Calculated properties

Calculations on PtNiGe [Pmmn] with r2SCAN yield a density of electronic states g(E) within roughly 0.2 eV on either side of the Fermi level of 0.473 states/eV per atom. Calculations on a slab model of the (0001) surface of antimony (Sb) (thickness of about 15 Å, with substitution of the outermost Sb by As) with PBE (remark: doubtful) yield a density of electronic states g(E) within roughly 0.2 eV on either side of the Fermi level of 0.114 states/eV per atom.